Computed values

AlN(10-10), with one NH2 on each top Al and one H on each top N, band of the twist of NH2 bonded to Al and Hf (mixed with the wag of NH2 bonded to Al and Hf; one mode per cell) at the reacting site before the step N-H* + N-Hf(NH2)3* → (N)2Hf(NH2)2* + NH3 (earlier: HfCl4 binds at N-H and loses Cl as HCl, then NH3 replaces the grafted group's Cl with NH2, releasing HCl (three times)), 0.9 nm² cell by PBEsol (remark: not checked against measurements; another conformer than in r2SCAN+rVV10; rough, from few k-points) => IR intensity per cell summed over both in-plane directions 5.9 km/mol
AlH3(N(CH3)3) adsorbed on Al/Cu-terminated θ-CuAl2(101) by rev-vdW-DF2 (remark: this method missed its lab check; a bond is so stretched that an adsorbate may be little more than its pieces) => adsorption energy, with more negative values meaning stronger binding -1.18 eV, ΔE_form (ref. Al(s), CH4(g), NH3(g), H2(g)) 1.42 eV